InP, yttrium-for-indium substitution (YIn), charge 0
functional: DFT-r2SCAN
remark: such values missed their lab check, which had only other elements; one k-point can split like atoms by about 0.3 eV
initial-state P 2p binding-energy shift from the perfect crystal (mean over 4 atoms 2.7 Å from the defect's centre): -0.44 eV
initial-state In 3d binding-energy shift from the perfect crystal (mean over 11 atoms 4.2 Å from the defect's centre): 0.00 eV
initial-state P 2p binding-energy shift from the perfect crystal (mean over 4 atoms 4.9 Å from the defect's centre): 0.02 eV